Computed values

[r2SCAN ΔSCF on r2SCAN+rVV10 geometries] aminated m-HfO₂(001) (3.8 μ-NH₂ nm⁻², 3.8 μ-OH nm⁻²), C atom (in C4F5; bonded to 2 C and F) of reacted hexafluorobutadiene (split into C4F5 (on O) and F (on Hf)), 0.95 nm⁻² coverage (remark: not checked against measurements; the surface is metastable, as it has a lower form; other products may be lower): ΔBE(C 1s) vs. gas-phase C₄F₆ C bonded to 2 C and F = -2.34 eV, initial-state part of the C 1s shift (relative to C bonded to 2 C and F in gaseous C4F6) = -1.20 eV, final-state (screening) part of the C 1s shift (relative to C bonded to 2 C and F in gaseous C4F6) = -1.14 eV
[r2SCAN ΔSCF on r2SCAN+rVV10 geometries] (101) surface of α-cristobalite SiO₂ with a single-silanol density of 4.9 nm⁻², C atom (in C5H14InO; bonded to 3 H and C; one of 2 alike) of reacted InMe2(OiPr) (turned into C5H14InO (with H from the slab, on O)), 0.61 nm⁻² coverage (remark: not checked against measurements; other products may be lower): core-level C 1s binding-energy shift (relative to C bonded to 3 H and C in gaseous InMe2(OiPr), a mean over 2 such atoms) = 0.72 eV, initial-state part of the C 1s shift (relative to C bonded to 3 H and C in gaseous InMe2(OiPr), a mean over 2 such atoms) = 1.30 eV, final-state (screening) part of the C 1s shift (relative to C bonded to 3 H and C in gaseous InMe2(OiPr), a mean over 2 such atoms) = -0.58 eV